Computed values

A neutral As vacancy defect in hexagonal Ca6NiAs2 (P-62m) (27-atom supercell) was studied in DFT-LDA, where its mean density of states in a window of roughly ±0.4 eV centred on EF equals 0.550 states/eV per atom. A (10-11)-oriented surface of B35 FeGe (10.6 Å thick) was studied in DFT (PBEsol), where its mean density of states in a window of roughly ±0.2 eV centred on EF equals 0.824 states/eV per atom, its spin polarisation of the electronic states near the Fermi level equals -43.71 % and its largest local spin magnetic moment μ_spin equals 1.614 Bohr magnetons.